DFT results

r2SCAN+rVV10 gives a short-circuited Pt(001)/wurtzite AlN(0001)/Pt(001) capacitor (t$_{FE}$ = 8 cation layers, Pt (fcc) strained to the FE, abrupt interfaces, single domain, P pointing toward higher layer numbers) (remark: not checked against measurements) a local density of states at the Fermi energy in cation plane 7 of 0.0041 per eV per cation and a local density of states at the Fermi energy in cation plane 8 of 0.010 per eV per cation.